Calculations on CInZr$_2$ (No. 8) with MACE-MPA-0 (machine-learned potential) yield an atomic volume of 18.3 Å^3/atom.
Calculations on CdHg$_2$In$_3$O$_3$Sb$_3$ (No. 8) with B3PW91 yield a calculated energy gap of 1.12 eV.
With DFT-LDA, we obtain for AsClSe (No. 156) (remark: doubtful) an ε$_∞$ (isotropic average) of 11.56 and a long-wavelength index of refraction (isotropic average) of 3.400.
Calculations on Br$_2$ClCs$_3$ (No. 63) with r2SCAN meta-GGA yield a Br–neighbour distance averaged over the 6 closest atoms of 3.637 angstrom.
With DFT (PBEsol), we obtain for AuAgSe4 (P2/c) a compression modulus of 42 GPa.
Calculations on BiBrCa$_4$Te$_2$ (No. 139) with GAM (remark: without LO-TO splitting) yield a highest Γ-point phonon frequency of 157 1/cm.
Calculations on GaTa (No. 65) with r2SCAN+rVV10 (remark: doubtful) yield a near-Fermi-level density of states (DOS, window half-width ≈ 0.2 eV) of 0.346 states/eV per atom.
Calculations on Al$_3$NiTa$_2$ (No. 194) (at 5 GPa) with r2SCAN meta-GGA yield an atomic volume of 14.2 Å^3/atom.